When an F atom (bonded to Cl; F-Cl 1.65 Å) of intact adsorbed ClF3 on amorphous HfO2 with a surface fluorine density of 6.7 nm⁻² (coverage 0.84 per nm²) is calculated with PBEsol ΔSCF on r2SCAN+rVV10 geometries (remark: not checked against measurements; one small patch, and a learned potential made the glass; the surface is metastable, as it has a lower form; partly dissociated, with a bond stretched by over 18%; at best metastable, as a reacted form is lower; less sure, as electrons probably drifted into a level that the hole pulls down), the core-level F 1s binding-energy shift (relative to F bonded to Cl in gaseous ClF3, 1.71 Å from its heavy neighbour) is -1.04 eV.